{"compound": "tetragonal ordered In0.75Ga0.25As", "space_group": "I4/mmm, #139", "system": "pressurized to 1 GPa", "method": "r2SCAN", "electronic density of states near the Fermi level (within about 0.2 eV) [states/eV per atom]": 0.528}
{"compound": "Co7In", "space_group": "Fm-3m", "system": "at 5 GPa", "method": "LDA", "electronic density of states near the Fermi level (within about 0.2 eV) [states/eV per atom]": 1.593, "DOS spin polarization near EF [%]": -64.45, "maximum atom-resolved spin moment [μB]": 1.434}
{"compound": "D023 MnPd3", "experiment": "ordered moment 4.1 μB (tetragonal, for Mn, 77 K)", "method": "vdW-DF-C09", "remark": "not the ground state", "electronic density of states near the Fermi level (within about 0.2 eV) [states/eV per atom]": 0.940, "DOS spin polarization near EF [%]": 7.32, "maximum atom-resolved spin moment [μB]": 3.821}
{"compound": "tetragonal yttrium manganese cobalt silicide (Y2Mn3CoSi4)", "space_group": "P-4m2, #115", "method": "TM", "electronic density of states near the Fermi level (within about 0.2 eV) [states/eV per atom]": 0.536, "DOS spin polarization near EF [%]": -18.55, "maximum atom-resolved spin moment [μB]": 2.417}
{"compound": "tetragonal zirconium tantalum carbide (ZrTa2C3)", "space_group": "I4/mmm, #139", "system": "+2.4% strain applied along the [100] axis", "method": "r²SCAN+rVV10", "electronic density of states near the Fermi level (within about 0.2 eV) [states/eV per atom]": 0.291}
{"compound": "L12 trinickel silicide", "method": "HSE06", "electronic density of states near the Fermi level (within about 0.2 eV) [states/eV per atom]": 0.329, "Fermi-surface average of vF [10⁵ m/s]": 1.933}
{"compound": "CoPdB2", "space_group": "Pmc21", "system": "on the lattice of CoNiB2", "method": "PBEsol", "electronic density of states near the Fermi level (within about 0.2 eV) [states/eV per atom]": 0.513}
{"compound": "Sc2AsTe", "space_group": "R-3m", "system": "+3% uniaxial strain along [11-20]", "method": "r²SCAN+SOC", "electronic density of states near the Fermi level (within about 0.2 eV) [states/eV per atom]": 0.493, "Fermi-surface average of vF [10⁵ m/s]": 4.445}
{"compound": "WMnFeZn", "space_group": "F-43m", "method": "PBEsol+SOC", "electronic density of states near the Fermi level (within about 0.2 eV) [states/eV per atom]": 0.934, "maximum atom-resolved spin moment [μB]": 0.632, "largest orbital moment magnitude on any atom [μB]": 0.027}
{"compound": "InGeTe2", "space_group": "P4/mmm", "method": "SCAN", "electronic density of states near the Fermi level (within about 0.2 eV) [states/eV per atom]": 0.490, "Fermi-surface average of vF [10⁵ m/s]": 5.688}
{"compound": "AlB2-type VB2", "space_group": "P6/mmm", "system": "-0.8% biaxial strain in the (0001) plane", "method": "PBEsol", "electronic density of states near the Fermi level (within about 0.2 eV) [states/eV per atom]": 0.395, "Fermi-surface average of vF [10⁵ m/s]": 5.025, "total energy per atom referenced to zero strain [meV per atom]": 2.320, "average in-plane stress (tensile positive) [GPa]": -6.306}
{"compound": "tetragonal palladium indium antimonide (PdInSb4)", "space_group": "P4/mmm, #123", "method": "PBEsol", "electronic density of states near the Fermi level (within about 0.2 eV) [states/eV per atom]": 0.445}